formula & symmetry & system & functional & remark & result \\
\hline
HAlO2 & - & ultrathin sheet & GGA-PBEsol & - & electron affinity 1.40 eV \\
rhombohedral Li2MgC2O6 & R-3 & - & PW91 & doubtful: it includes the strain energy of another functional's geometry & energy of formation -1.99 eV/atom \\